{"compound": "amorphous In8Ge20Se72", "method": "r2SCAN with HSE06's shift", "remark": "a learned potential made the glass", "refractive index (1550 nm)": 2.529}
{"compound": "amorphous Ge28As27S45", "method": "hybrid DFT (HSE06)", "remark": "a learned potential made the glass", "theoretical band gap excluding tail states [eV]": 2.32}
{"compound": "amorphous 21.8In2O3·19Ga2O3·38SiO2·21.1GeO2", "method": "r2SCAN+rVV10", "remark": "a learned potential made the glass", "volumetric mass density [g/cc]": 4.826, "elastic modulus [GPa]": 95.6, "average cation coordination": 4.74, "mean bond distance [angstrom]": 1.913, "energy of formation from the elements [eV per atom]": -2.17}
{"compound": "amorphous Fe55Zr13Si15P17", "method": "DFT (r2SCAN)", "remark": "a learned potential made the glass", "volumetric mass density [g/cc]": 6.509, "mean bond distance [angstrom]": 2.634, "energy of formation from the elements [eV per atom]": -0.334}
{"compound": "amorphous 60Ta2O5·24TiO2·16BaO", "method": "r2SCAN with HSE06's shift", "remark": "a learned potential made the glass", "theoretical Eg (Tauc) [eV]": 4.48, "refractive index (633 nm)": 2.098}
{"compound": "amorphous Ge26Te45Se29", "method": "r2SCAN with HSE06's shift", "remark": "a learned potential made the glass; this method failed a lab check: Tauc gap, between like materials", "theoretical Eg (Tauc) [eV]": 0.897}
{"compound": "amorphous Sn41Al26In18Zn15 oxide", "method": "r2SCAN+rVV10", "remark": "a learned potential made the glass", "volumetric mass density [g/cc]": 5.776, "elastic modulus [GPa]": 125, "average cation coordination": 5.25, "mean bond distance [angstrom]": 2.014, "energy of formation from the elements [eV per atom]": -2.09}
{"compound": "amorphous Ge40Te42Se18", "method": "r2SCAN with HSE06's shift", "remark": "a learned potential made the glass", "refractive index (1550 nm)": 4.121}
{"compound": "amorphous 58HfO2·22SiO2·20ZrO2", "method": "DFT (r2SCAN)", "remark": "a learned potential made the glass", "εs": 15.4}
{"compound": "amorphous Ge5As13Te82", "method": "r2SCAN+rVV10", "remark": "a learned potential made the glass", "volumetric mass density [g/cc]": 5.586, "elastic modulus [GPa]": 19.6, "⟨CN⟩": 2.41, "mean bond distance [angstrom]": 2.762, "energy of formation from the elements [eV per atom]": 0.115}
{"compound": "amorphous 37.3SnO2·33.9ZnO·13Al2O3·15.8HfO2", "method": "r2SCAN with HSE06's shift", "remark": "a learned potential made the glass", "refractive index (633 nm)": 1.961}
{"compound": "amorphous 54ZrO2·29TiO2·17SiO2", "method": "r2SCAN with HSE06's shift", "remark": "a learned potential made the glass", "theoretical Eg (Tauc) [eV]": 4.43, "refractive index (633 nm)": 2.127}
{"compound": "amorphous C80H20 (at.%, density 2.340 g/cm³)", "method": "r2SCAN+rVV10", "remark": "a learned potential made the glass", "elastic modulus [GPa]": 298, "⟨CN⟩": 3.30, "mean bond distance [angstrom]": 1.474, "energy of formation from the elements [eV per atom]": 0.399, "pressure P [GPa]": 5.3}
{"compound": "amorphous 48.3Al2O3·24.1Sc2O3·27.6HfO2", "method": "DFT (r2SCAN)", "remark": "a learned potential made the glass", "εs": 13.0}
{"compound": "amorphous As48Se52", "method": "r2SCAN with HSE06's shift", "remark": "a learned potential made the glass; this method failed a lab check: Tauc gap, between like materials", "theoretical Eg (Tauc) [eV]": 1.40}
{"compound": "amorphous 47.1Al2O3·30.9SiO2·22.1TiO2", "method": "r2SCAN+rVV10", "remark": "a learned potential made the glass", "volumetric mass density [g/cc]": 3.094, "elastic modulus [GPa]": 132, "average cation coordination": 4.60, "mean bond distance [angstrom]": 1.798, "energy of formation from the elements [eV per atom]": -3.15}